DFT results

crystal & symmetry & case & method & E$_{f}$ [eV per atom] \\
\hline
Ca₃IrCl₃ & Pm-3m, No. 221 & - & r²SCAN+rVV10 & -1.82 \\
MgZr2I4Cl2 & P-3m1 & - & r²SCAN+rVV10 & -1.42 \\
V$_{3}$Pt & P4/mmm & spin-unpolarized & r²SCAN & -0.33 \\
KPb$_{2}$ & Fd$\bar{3}$m & - & r²SCAN & -0.26 \\
Mg$_{2}$CdAs$_{2}$ & P3m1 & - & r²SCAN+rVV10 & -0.55 \\
SnNBr & Pmmn & - & r²SCAN+rVV10 & -0.25 \\
Na$_{2}$CaHg & P4mm & - & r²SCAN+rVV10 & -0.27 \\
RbGaSb2 & P21/m & - & r²SCAN+rVV10 & -0.34 \\